First-principles data

We ran BSE on r²SCAN on LiTl4F5 [P-1] (element: F) and found that its BSE depth of the lowest-energy F K-edge XAS peak below the CBM is 0.5 eV and its X-ray linear dichroism (XLD) at the fluorine K edge is 1.43 Mb.